Simulation summary

crystal & case & method & remark & result \\
\hline
β-Si$_3$N$_4$ & niobium on the silicon site, net spin 0 μB at charge +1 and 1 μB at charge 0 & HISS & such values missed their lab check & PL FWHM (0 K, electron capture, initial charge +1) 0.57 eV; spectral width of the emission at T = 0 K (h⁺ capture, initial q = 0) 0.57 eV \\
Be-substituted wurtzite GaN, 18.8% on cation sites, with 6.25% of N sites vacant to compensate & stress-free, one quasi-random Ga39Be9N45 cell, single domain & HSE06 hybrid DFT & not checked against measurements & piezoelectric tensor component e$_{33}$ 0.76 C m⁻²; piezoelectric tensor component e$_{31}$ -0.43 C m⁻²; piezoelectric tensor component e$_{15}$ -0.24 C m⁻²; piezoelectric modulus e$_{31}$,f of a laterally clamped film -0.63 C m⁻² \\
SiCl$_4$ adsorbed on OH-terminated amorphous SiO$_2$ (4.1 OH nm⁻²) & coverage 0.69 per nm², intact & RPA@PBEsol//r²SCAN+rVV10 & not checked against measurements; one small patch, and a learned potential made the glass; the surface is metastable, as it has a lower form & electronic adsorption energy ΔE$_{ads}$, exothermic negative -0.45 eV \\
a-InGaZnO (In:Ga:Zn = 10:1:1) & O atom (neighbours Ga at 1.93 Å (which has 5 O), In at 2.09 Å (5 O), In at 2.13 Å (4 O), In at 2.50 Å (7 O)), defect-free, quenched sample 3, 1 eV broadening, energy scale calibrated to ZnO's measured peak & r²SCAN with a full core hole & not checked against measurements; a learned potential made the glass & O K-edge absorption cross section at the 1st of 2 peaks 1.28 Mb; σ$_{peak}$ (O K-edge, 2nd of 2 peaks) 0.58 Mb \\